SiHBr2* → SiHBr* + Br* on Si-terminated TiSi(210) (b < c < a) by harmonic transition-state theory on r2SCAN+rVV10//rev-vdW-DF2 (remark: the same calculation in rev-vdW-DF2 missed its lab check on barriers) => log10 of the forward rate constant in s⁻¹ at 200 °C 11.4, log10 of the forward rate constant in s⁻¹ at 300 °C 11.7, log10 of the forward rate constant in s⁻¹ at 400 °C 11.8, base-10 logarithm of the per-site reverse rate constant in s⁻¹ at 300 °C and unit coverages 11.1
reaction Al(C2H5)2(Cp)* → Al(C2H5)(Cp)* + C2H5* on Al-terminated RuAl(100) by harmonic transition-state theory on rev-vdW-DF2 (remark: this method missed its lab check on barriers) => log10 of the forward rate constant in s⁻¹ at 200 °C 4.6, log10 of the forward rate constant in s⁻¹ at 300 °C 6.1, log10 of the forward rate constant in s⁻¹ at 400 °C 7.1, base-10 logarithm of the per-site reverse rate constant in s⁻¹ at 300 °C and unit coverages 6.3, reactive sticking coefficient at 300 °C (log10) 0.0
splitting of an adsorbed N2 molecule into 2 N adatoms on Cu(111) by harmonic transition-state theory on rev-vdW-DF2 (remark: this method missed its lab check on barriers) => log10 of the forward rate constant in s⁻¹ at 200 °C -30.7, log10 of the forward rate constant in s⁻¹ at 300 °C -23.7, log10 of the forward rate constant in s⁻¹ at 400 °C -18.9, base-10 logarithm of the per-site reverse rate constant in s⁻¹ at 300 °C and unit coverages 3.3, reactive sticking coefficient at 300 °C (log10) -36.2
the reaction CH3C(CH)CH2* → CH2C(CH)CH2* + H* on Al/Rh-terminated RhAl(110) by harmonic transition-state theory on rev-vdW-DF2 (remark: this method missed its lab check on barriers) => log10 of the forward rate constant in s⁻¹ at 200 °C 4.7, log10 of the forward rate constant in s⁻¹ at 300 °C 6.1, log10 of the forward rate constant in s⁻¹ at 400 °C 7.0, base-10 logarithm of the per-site reverse rate constant in s⁻¹ at 300 °C and unit coverages 8.7
decomposition of adsorbed Ru(acac)(CO)2 to adsorbed Ru(CO)2 and adsorbed acetylacetonate on the (0001) surface of ruthenium, acac: acetylacetonate by harmonic transition-state theory on optB88-vdW//rev-vdW-DF2 (remark: the same calculation in rev-vdW-DF2 missed its lab check on barriers) => log10 of the forward rate constant in s⁻¹ at 200 °C 5.0, log10 of the forward rate constant in s⁻¹ at 300 °C 6.6, log10 of the forward rate constant in s⁻¹ at 400 °C 7.8, base-10 logarithm of the per-site reverse rate constant in s⁻¹ at 300 °C and unit coverages 8.5
reaction MoCp(CO)2(NO)* + O* → Mo(CO)2(NO)* + cyclo[CH(O)CHCHCHCH]* on Mo(110) by harmonic transition-state theory on r2SCAN+rVV10//rev-vdW-DF2 (remark: the same calculation in rev-vdW-DF2 missed its lab check on barriers; the path may rise further; only an estimate, as no saddle converged) => log₁₀(k1/s⁻¹), forward step, per site with θ = 1 for each adsorbed reactant, T = 200 °C -40.3, log₁₀(k1/s⁻¹), forward step, per site with θ = 1 for each adsorbed reactant, T = 300 °C -30.8, log₁₀(k1/s⁻¹), forward step, per site with θ = 1 for each adsorbed reactant, T = 400 °C -24.1, base-10 logarithm of the per-site reverse rate constant in s⁻¹ at 300 °C and unit coverages -15.1
dissociation of adsorbed Ni(CH2CHCH2) into Ni(CH2CCH2)* and H* on Si-terminated NiSi2(111) by harmonic transition-state theory on RPBE//rev-vdW-DF2 (remark: the barrier may be too low, as DFT didn't follow the whole path) => log10 of the forward rate constant in s⁻¹ at 200 °C -2.7, log10 of the forward rate constant in s⁻¹ at 300 °C 0.2, log10 of the forward rate constant in s⁻¹ at 400 °C 2.2, base-10 logarithm of the per-site reverse rate constant in s⁻¹ at 300 °C and unit coverages 7.1
the reaction Ni(acac)* → Ni* + acac* on Al/Ni-terminated NiAl(110) precovered with 12.8 Al per nm², 0.94 nm² cell, acac: acetylacetonate by harmonic transition-state theory on r2SCAN+rVV10//rev-vdW-DF2 (remark: the same calculation in rev-vdW-DF2 missed its lab check on clean surfaces' barriers; an adsorbed state may be short-lived) => log10 of the forward rate constant in s⁻¹ at 200 °C 11.7, log10 of the forward rate constant in s⁻¹ at 300 °C 11.9, log10 of the forward rate constant in s⁻¹ at 400 °C 12.1
surface reaction SiClF2* → SiF2* + Cl* on the Si-terminated IrSi(011) surface (axes b < a < c) by harmonic transition-state theory on r2SCAN+rVV10//rev-vdW-DF2 (remark: the same calculation in rev-vdW-DF2 missed its lab check on barriers) => log10 of the forward rate constant in s⁻¹ at 200 °C 12.2, log10 of the forward rate constant in s⁻¹ at 300 °C 12.3, log10 of the forward rate constant in s⁻¹ at 400 °C 12.4, base-10 logarithm of the per-site reverse rate constant in s⁻¹ at 300 °C and unit coverages 6.8
bond scission of adsorbed CH3NCH2 that gives CH3N* and CH2* on the Si-terminated (111) surface of CoSi2 by harmonic transition-state theory on rev-vdW-DF2 (remark: this method missed its lab check on barriers) => log10 of the forward rate constant in s⁻¹ at 200 °C 3.3, log10 of the forward rate constant in s⁻¹ at 300 °C 5.1, log10 of the forward rate constant in s⁻¹ at 400 °C 6.3, base-10 logarithm of the per-site reverse rate constant in s⁻¹ at 300 °C and unit coverages 5.4, reactive sticking coefficient at 300 °C (log10) -0.8
reaction cyclo[CH2CH2CH2CHCHCH]* → chd* + H* on Si-terminated Mo3Si(110), chd: 1,3-cyclohexadiene by harmonic transition-state theory on RPBE//rev-vdW-DF2 => log10 of the forward rate constant in s⁻¹ at 200 °C 0.5, log10 of the forward rate constant in s⁻¹ at 300 °C 2.6, log10 of the forward rate constant in s⁻¹ at 400 °C 4.1, base-10 logarithm of the per-site reverse rate constant in s⁻¹ at 300 °C and unit coverages 8.0
the reaction Ta(CH3)2* → Ta(CH3)* + CH3* on N-terminated ε-TaN(10-11) by harmonic transition-state theory on r2SCAN+rVV10//rev-vdW-DF2 (remark: the same calculation in rev-vdW-DF2 missed its lab check on barriers) => log10 of the forward rate constant in s⁻¹ at 200 °C 6.5, log10 of the forward rate constant in s⁻¹ at 300 °C 7.7, log10 of the forward rate constant in s⁻¹ at 400 °C 8.6, base-10 logarithm of the per-site reverse rate constant in s⁻¹ at 300 °C and unit coverages 7.3
decomposition of surface-bound CHNH to surface-bound CNH and hydrogen adatom on Ni(111) by harmonic transition-state theory on RPBE//rev-vdW-DF2 => log10 of the forward rate constant in s⁻¹ at 200 °C 8.5, log10 of the forward rate constant in s⁻¹ at 300 °C 9.5, log10 of the forward rate constant in s⁻¹ at 400 °C 10.2, base-10 logarithm of the per-site reverse rate constant in s⁻¹ at 300 °C and unit coverages 4.2
SiH2Cl(ads) → SiH2(ads) + Cl(ads) on NiSi(111) with mixed Ni/Si termination by harmonic transition-state theory on RPBE//rev-vdW-DF2 => log10 of the forward rate constant in s⁻¹ at 200 °C 6.8, log10 of the forward rate constant in s⁻¹ at 300 °C 7.8, log10 of the forward rate constant in s⁻¹ at 400 °C 8.5, base-10 logarithm of the per-site reverse rate constant in s⁻¹ at 300 °C and unit coverages 4.0
dissociation of adsorbed CH3CH2OH into adsorbed CH3CHOH and H on Cl-precovered Rh(111) (6.0 Cl atoms per nm²), surface cell area 1.01 nm² by harmonic transition-state theory on optB88-vdW//rev-vdW-DF2 (remark: the same calculation in rev-vdW-DF2 missed its lab check on clean surfaces' barriers) => log10 of the forward rate constant in s⁻¹ at 200 °C 4.2, log10 of the forward rate constant in s⁻¹ at 300 °C 5.5, log10 of the forward rate constant in s⁻¹ at 400 °C 6.5, base-10 logarithm of the per-site reverse rate constant in s⁻¹ at 300 °C and unit coverages 8.8
decomposition of surface-bound IrH(CO)3 to surface-bound Ir(CO)3 and hydrogen adatom on Ir(111) by harmonic transition-state theory on rev-vdW-DF2 (remark: this method missed its lab check on barriers) => log10 of the forward rate constant in s⁻¹ at 200 °C 12.3, log10 of the forward rate constant in s⁻¹ at 300 °C 12.5, log10 of the forward rate constant in s⁻¹ at 400 °C 12.7, base-10 logarithm of the per-site reverse rate constant in s⁻¹ at 300 °C and unit coverages 10.8